{"compound": "Ti4O5", "space_group": "I4/m", "system": "(001) surface", "method": "r²SCAN", "E_vac − EF [eV]": 2.01}
{"compound": "orthorhombic Be2Se3Zn", "space_group": "Fdd2, no. 43", "system": "(010) slab", "method": "r2SCAN+rVV10", "depth of the conduction band minimum below the vacuum level in semilocal DFT [eV]": 3.02, "semilocal IP [eV]": 6.07}
{"compound": "langasite-type Ga3O14Si2Sr3Ta", "lab value": "density 5.12 g/cm³ (langasite type, single crystal, 298 K)", "method": "HSE06", "theoretical smallest direct gap [eV]": 5.90, "mass per unit volume [g/cm3]": 5.08, "formation energy ΔEcp relative to the most competing phases [meV per atom]": -14}
{"compound": "orthorhombic BiInSe3", "space_group": "Ama2, no. 40", "method": "rev-vdW-DF2", "magnetic moment per atom [μB per atom]": 0.00}